Q: What does HSE06 give for Fe at the Co position in Y2Ru3CoSi4 (P-4m2) (sublattice concentration 1/4)?
A: The density of states within about 0.4 eV of the Fermi energy is 0.334 states/eV per atom.

Q: What does LDA give for the neutral Cl vacancy (site 2 of 2) in Na2AgPbCl6 (R3) (supercell of 30 atoms)?
A: The density of states within about 0.4 eV of the Fermi energy is 0.290 states/eV per atom.

Q: What does HISS give for the (010) face of Pb2HgS2I2 (C2/m) (8.9 Å thin film) (remark: doubtful: it includes the strain energy of another functional's geometry)?
A: The γ_surf is 0.17 J m-2.

Task: estimate the r2SCAN result for Ca2N2I (C2/c).
Answer: formation energy per atom -1.16 eV/atom

Task: estimate the vdW-DF2 result for the (110) face of TiVCrMn (P4mm) (10.2 Å thin film) (remark: doubtful: the cells may be in different spin or electronic states, so their differences needn't come from the stated change).
Answer: work function φ 4.20 eV

Q: What does LDA give for a two-dimensional crystal of MgCd2Cl6 (C2/m) (2-layer slab)?
A: The electron effective mass m* is 1.18 mₑ.

Q: What does PET-OMAD-S (machine-learned potential) give for Ta2W4Ga7B (C2)?
A: The maximum zone-centre vibrational frequency of the computational cell is 308.1 1/cm.

Q: What does r2SCAN give for Ba at the K position in KBe2BO3F2 (R32) (sublattice concentration 1/4)?
A: The unit-cell parameter a is 4.436 Å, the c-axis length is 19.25 Å and the relative change in mean atomic volume is 4.787 %.

Q: What does r2SCAN give for a neutral Zr-on-Sn antisite in Ba2ZrSnO6 (Fm-3m) (40-atom cell)?
A: The mean radial shift ⟨Δr⟩ of the defect's first neighbours (negative if inward) is 0.015 Å and the maximum host-atom displacement is 0.015 Å.

Task: estimate the LAK result for Zr3Hf3Ge2P (P-62m).
Answer: density of states within about 0.4 eV of the Fermi energy 0.319 states/eV per atom

Q: What does HSE06 give for the (100) face of orthorhombic CaVO3 (Pnma) (10.6 Å thin film)?
A: The total magnetic moment per atom is 0.20 μB/atom.

Task: estimate the SG4 result for the (010) face of MgSnZn2O4 (Cm) (5.0 Å thin film).
Answer: electron affinity 2.49 eV

Task: estimate the r2SCAN result for As at the C position in Sn2Si5C (Pm) (sublattice concentration 1/4).
Answer: unit-cell parameter a 6.690 Å, b-axis lattice constant 3.961 Å, c-axis length 6.838 Å, doped-site bond distance d_avg, averaged over the 4 nearest neighbours 2.654 Å and relative change in mean atomic volume 4.045 %

Task: estimate the vdW-DF result for a neutral N vacancy (site 4 of 4) in Y2InAlN4 (Pm) (32-atom cell, from the pure elements) (remark: doubtful: it includes the strain energy of another functional's geometry).
Answer: formation energy 2.23 eV

Task: estimate the MS-PBEl result for the neutral vanadium vacancy in V6IrAl (Pm-3) (32-atom supercell, elemental reference states) (remark: doubtful: it includes the strain energy of another functional's geometry).
Answer: formation energy 3.12 eV

Q: What does vdW-DF3-opt1 give for I at the Te position (site 1 of 4) in TiMoTe4 (P-3m1) (sublattice concentration 1/24)?
A: The substitutional energy is -0.76 eV.

Q: What does HSEsol give for the (010) surface of LaYFe2CGe2 (Cm) (6.0 Å film) (remark: doubtful)?
A: The work function φ is 3.74 eV.

Task: estimate the HISS result for Ta4V3Rh (P4/mmm).
Answer: density of states within about 0.4 eV of the Fermi energy 0.832 states/eV per atom

Q: What does r2SCAN give for Ti2Ir (I4/mmm)?
A: The density of states within about 0.2 eV of the Fermi energy is 0.389 states/eV per atom and the average band velocity magnitude at EF is 4.731 10⁵ m/s.

Task: estimate the PET-OMAD-S (machine-learned potential) result for MoSSe (Pnnm) (remark: doubtful: it includes the strain energy of another functional's geometry).
Answer: formation energy per atom -0.85 eV/atom

Q: What does LDA give for Cd at the Li position (site 2 of 2) in CsLi2YBr6 (P1) (sublattice concentration 1/6)?
A: The calculated largest Eg near the Fermi energy is 2.014 eV and the calculated HOMO-LUMO energy gap ΔEHL is 0.252 eV.

Task: estimate the r2SCAN result for the (001) surface of CaPtGa2 (Cmcm) (6.9 Å film).
Answer: avg. NN distance rNN 2.601 Å, height difference between the highest and lowest nuclei in the film 5.912 Å and shortest interatomic distance 2.508 Å

Task: estimate the r2SCAN result for a neutral C vacancy in GeSi6C (Pmm2) (32-atom cell).
Answer: density of states within about 0.4 eV of the Fermi energy 0.155 states/eV per atom

Q: What does PBEsol give for the (110) surface of Sc5IrIn4 (P4/mmm) (8.9 Å film)?
A: The spin polarisation near the Fermi level is 1.97 %.